Simulation summary

formula; space group; system; method; result
LiScS2; P3m1; neutral S vacancy (site 1 of 6), 36-atom cell; PBE+D3(BJ); "average outward displacement of the defect's nearest neighbors 0.579 Å; maximum change in position of a host atom 0.867 Å"
NTiZr(100); Pmn21, No. 31; slab thickness = 6.3 Å; DFT (LDA); γ_surf 2.69 J/m²